OH on Rh(111) with 9.9 preadsorbed CO per nm², surface cell area 1.01 nm² / rev-vdW-DF2 / shortest bond from adsorbate O to surface Rh: 2.14 Å / O-H bond length within the adsorbate: 0.98 Å
Si0.5Ge0.5(100)-2×1 with 1 ML of H (one on every dimer atom), C atom (in C4F6; bonded to 2 F and C, and to Si of the surface) of reacted hexafluorobutadiene (inserted into a surface Ge-Si bond), coverage = 0.82/nm2 / HSE06 ΔSCF on r2SCAN+rVV10 geometries (remark: not checked against measurements; one random arrangement of the alloy; other products may be lower) / core-level C 1s binding-energy shift (relative to C bonded to 2 F and C in gaseous C4F6): -2.46 eV
amorphous In-Ga-Zn oxide (In:Ga:Zn = 1:4:1), O atom (bonded to 2 Ga and 1 Zn at 1.83 to 1.90 Å), defect-free, quenched sample 1 / DFT (r2SCAN) (remark: such values missed their lab check; a learned potential made the glass; the sign means little, as η is near 1) / quadrupole coupling C_Q of ¹⁷O: 4.84 MHz / field-gradient asymmetry η: 1
reaction HCl + Si(OH)3(OSi(OH)3) → SiCl(OH)3 + Si(OH)4 in aqueous solution, solutes in molecular (undissociated) form, 1 M in pure water, implicit solvation only / LC-ωPBE-D3(BJ)/SMD//B3LYP-D4 (remark: checked against only a few measurements) / Gibbs energy of reaction at 25 °C: 9.8 kJ/mol
amorphous Si3N4 film surface with NH2 and NH site densities of 4.3 and 4.3 nm⁻², respectively, reaction RuCpEt(CO)2 → RuC9H10O2* (in which the surface's Si-N bond parts; RuCpEt(CO)2 = dicarbonyl(cyclopentadienyl)(ethyl)ruthenium), supercell area 1.16 nm², p_gas = 10 Pa / transition-state theory on optB88-vdW//r2SCAN+rVV10 (remark: r2SCAN+rVV10 missed its lab check on sticking probabilities; its edge-sharing tetrahedra may be unusually reactive; one patch of a glass that a learned potential made; the slab has a lower form) / Arrhenius activation energy of the reaction from the adsorbed state (250 °C): 1.14 eV / log10 of the rate constant of the reaction from the adsorbed state in s⁻¹ (250 °C): 0.1 / log10 of the reverse rate constant in s⁻¹ (250 °C): 2.1 / log10 of the forward rate per site in s⁻¹, ignoring the reverse reaction (250 °C): -5.5
SiOCH model surface of methylated a-SiO2 (2.8 Si-CH3/nm², 1.4 OH/nm²), reaction O-H* + MoOF4 → O-MoF4(OH)*, 1.45 nm² supercell / rev-vdW-DF2//r2SCAN+rVV10 (remark: not checked against measurements; one patch of a glass that a learned potential made; the slab may have a lower form) / reaction energy (from the separated reactants to the adsorbed products): -0.21 eV
free pair of neutral potassium and silver atoms, spin treatment: unrestricted, state: lowest found / scalar-relativistic LDA (remark: unlike r2SCAN's) / net number of unpaired spins (0.4 Å apart): 2 / net number of unpaired spins (0.45 Å apart): 2
bare amorphous HfO2, ligand transfer O* + COCl2 → O-COCl* + Cl*, which hands Cl to a top Hf atom (originally bonded to 5 O), 1.19 nm² cell / transition-state theory on r2SCAN+rVV10 (remark: not checked against measurements; one patch of a glass that a learned potential made) / log10 of the rate constant of crossing the barrier in s⁻¹ (from the adsorbed state, 150 °C): 7.9 / log10 of the rate constant of crossing the barrier in s⁻¹ (from the adsorbed state, 250 °C): 8.9 / log10 of the rate constant of crossing the barrier in s⁻¹ (from the adsorbed state, 350 °C): 9.5